compound	space group	case	functional	remark	E_m(V_Cl) along the lowest-barrier path [eV]
TbBiCl6	Amm2	ion: Cl, by: vacancy, directions: 1	r²SCAN+rVV10 (on a learned potential's structures, which DFT didn't relax again where its forces were small, with any size correction from that potential's own relaxations)	here with no correction for the supercell's size	0.518